First-principles data

Task: estimate the r2SCAN molecular dynamics result for one impact of a neutral 25 eV Ar atom on α-Al2O3(0001) covered by 15.3 bridging OH groups per nm² (normal incidence, aim point 0.1 Å from the highest-lying Al, line–atom distances 1.63 Å (H, 0.8 Å above top) and 1.67 Å (H, 0.8 Å above top), 0 K slab) (remark: not checked against measurements; one trajectory, not a mean).
Answer: angle of emergence of the backscattered Ar from the normal 7 degrees and lab-frame scattering angle of reflected Ar w.r.t. its incident direction 173 degrees